| formula | space group | theory | remark | energy of mixing from Ga3AlSb4 and Ga3AlAs4 in the Amm2 structure [meV/atom] |
|---|---|---|---|---|
| Ga3AlSb3As | Pm | HSE | doubtful: it includes the strain energy of another functional's geometry | 28.64 |
| Ga3AlSbAs3 | Amm2 | mBEEF | - | 45.62 |